{"compound": "YTiF7", "space_group": "P21/c", "method": "r²SCAN shifted to the HSE06 gap", "photon energy hν at the 1 per micron onset of direct absorption [eV]": 6.64, "calculated blueshift of the absorption onset from the bandgap [eV]": 0.05, "photon energy hν at the 10 per micron onset of direct absorption [eV]": 6.74, "absorption coefficient at 589 nm from direct transitions [per μm]": 0.00, "ideal solar conversion efficiency of a 0.5 micron thick PV cell without phonon-assisted absorption [%]": 0.0}
{"compound": "Sr₃Ag₃Ga₈", "space_group": "Immm", "method": "r²SCAN", "formation energy [eV per atom]": -0.4}